With r²SCAN+rVV10, we obtain for Sr2BiSbO6 [R-3] (remark: doubtful: it includes the strain energy of another functional's geometry) a mixing enthalpy with respect to R-3 SrBiO3 and R-3 SrSbO3 of -148.5 meV per atom.
Calculations on barium zinc hydride (Ba2ZnH6) [P-3m1, #164] with WC+SOC yield a hole effective mass (harmonic mean over directions) of 0.427 m0.
Calculations on aluminium monoxide [Immm, #71] with DFT (r2SCAN) (remark: without LO-TO splitting) yield a highest Γ-point phonon frequency of 697 cm-1.
Calculations on Sb2Ga2S5Se [C2, #5] with hybrid DFT (HSE06) yield a calculated Eg^dir of 2.146 eV.
With DFT (r2SCAN), we obtain for Rh6CuNiAl4 intermetallic [I4/mmm, #139] a softest optical mode frequency at q = 0 (negative if unstable) of 95.73 cm-1.
With hybrid DFT (HSE06), we obtain for LaPtCu4 [P-6m2] a volume per atom of 16.6 Å3/atom.
With GW (G0W0 from HSE06), we obtain for Zn3CdO2S2 [C2, #5] a calculated VBM–CBM gap of 2.60 eV.
With PET-OMat-S (machine-learned potential), we obtain for zirconium germanide (Zr2Ge) [I4/mcm, #140] a softest optical mode frequency at q = 0 (negative if unstable) of 118.2 cm-1.
With MACE-MPA-0+D3(BJ) (machine-learned potential), we obtain for Hg6ZnS2Se5 [R3m, #160] a ΔEf of -0.25 eV per atom.
With AM05, we obtain for Li3Hg2In3Te8 [P-4] (remark: doubtful: it includes the strain energy of another functional's geometry) a ΔEf of -0.51 eV per atom.
Calculations on indium gallium aluminum antimonide (InGaAl2Sb4) [P-4m2, #115] with DD-PBE0 yield a calculated Eg^dir of 0.722 eV.
With PET-OMat-S (machine-learned potential), we obtain for Sc3S2 [R-3m] a volume per atom of 19.7 Å3/atom.